Computed values

InGaZnO$_{4}$ (space group R3m) with 6.25% Pb substitution on the Ga sublattice (7.7×10²⁰ cm⁻³), crystal with Ga and Zn in separate layers, periodic array of neutral dopants, at the undoped r2SCAN lattice, no spin-orbit coupling by LAK on r2SCAN geometries (remark: not checked against measurements) -> magnetic moment per dopant 0.99 μB, magnetic moment on Pb 0.29 μB, magnetic moment on Pb's neighbors 0.55 μB
crystalline BAs (F-43m) containing 6.25 O_As impurities per hundred As sites (2.3×10²¹ cm⁻³), periodic array of neutral dopants, at the undoped r2SCAN lattice, site symmetry mm2, no spin-orbit coupling by TASK on r2SCAN geometries (remark: not checked against measurements) -> magnetic moment per dopant 1 μB, magnetic moment on O 0.02 μB, magnetic moment on O's neighbors 0.45 μB
cubic BN (F-43m) with a 3.12% Cd fraction on the B sublattice (2.7×10²¹ cm⁻³), periodic array of neutral dopants, at the undoped r2SCAN lattice, no spin-orbit coupling by LAK on r2SCAN geometries (remark: not checked against measurements) -> magnetic moment per dopant 1 μB, magnetic moment on Cd 0.15 μB, magnetic moment on Cd's neighbors 0.47 μB
4H-SiC:Zn (P63mc, [Zn] = 1.3×10²¹ cm⁻³, 2.78% of C sites), periodic array of neutral dopants, site beside 4 Si (hexagonal), at the undoped r2SCAN lattice, site symmetry 3m, no spin-orbit coupling by HSE06 on r2SCAN geometries (remark: not checked against measurements; another form is close in energy, and other methods may prefer it) -> magnetic moment per dopant 1.99 μB, magnetic moment on Zn 0.38 μB, magnetic moment on Zn's neighbors 0.45 μB
3C-SiC (F-43m) with O on 3.12% of the Si sites (1.5×10²¹ cm⁻³), periodic array of neutral dopants, at the undoped r2SCAN lattice, site symmetry mm2, no spin-orbit coupling by LAK on r2SCAN geometries (remark: not checked against measurements) -> magnetic moment per dopant 2 μB, magnetic moment on O 0.13 μB, magnetic moment on O's neighbors 0.81 μB
Se-doped β-Ga$_{2}$O$_{3}$ (C2/m, 4.17% of Ga sites substituted, 1.6×10²¹ cm⁻³), periodic array of neutral dopants, site beside 4 O, at the undoped r2SCAN lattice, site symmetry m, no spin-orbit coupling by HSE06 on r2SCAN geometries (remark: not checked against measurements; another form is close in energy, and other methods may prefer it) -> magnetic moment per dopant 1 μB, magnetic moment on Se 0.47 μB, magnetic moment on Se's neighbors 0.28 μB
GaN (P63mc) with Hg on 2.78% of the Ga sites (1.2×10²¹ cm⁻³), periodic array of neutral dopants, at the undoped r2SCAN lattice, no spin-orbit coupling by HSE06 on r2SCAN geometries (remark: not checked against measurements) -> magnetic moment per dopant 1 μB, magnetic moment on Hg 0.07 μB, magnetic moment on Hg's neighbors 0.53 μB
AlN:Si (P63mc, [Si] = 1.3×10²¹ cm⁻³, 2.78% of Al sites), periodic array of neutral dopants, at the undoped r2SCAN lattice, site symmetry m, no spin-orbit coupling by LAK on r2SCAN geometries (remark: not checked against measurements; another form is close in energy, and other methods may prefer it) -> magnetic moment per dopant 1 μB, magnetic moment on Si 0.11 μB, magnetic moment on Si's neighbors 0.13 μB